Computed values

* hexagonal MnRuGe (space group P-62m, hexagonal): r²SCAN shear modulus 79.3 GPa, E-modulus 206 GPa, Poisson's ratio (μ) 0.30, crystallographic density D$_x$ 8.80 g/cm3, bulk modulus −V(∂P/∂V) 168 GPa, universal elastic anisotropy index 0.44
* tetragonal MgPd$_2$Pt$_5$ (space group I4/mmm, tetragonal): r²SCAN shear modulus 77.8 GPa, E-modulus 208 GPa, Poisson's ratio (μ) 0.34, crystallographic density D$_x$ 16.7 g/cm3, bulk modulus −V(∂P/∂V) 216 GPa, universal elastic anisotropy index 0.49
* orthorhombic La$_6$Mg$_5$Sb (space group Cmmm, orthorhombic): r²SCAN shear modulus 20.4 GPa, E-modulus 51.9 GPa, Poisson's ratio (μ) 0.27, crystallographic density D$_x$ 4.77 g/cm3, bulk modulus −V(∂P/∂V) 38.1 GPa, universal elastic anisotropy index 2.5
* tetragonal HfPd$_2$Bi (space group P4/mmm, tetragonal): r²SCAN shear modulus 33.5 GPa, E-modulus 91.8 GPa, Poisson's ratio (μ) 0.37, crystallographic density D$_x$ 12.7 g/cm3, bulk modulus −V(∂P/∂V) 115 GPa, universal elastic anisotropy index 0.65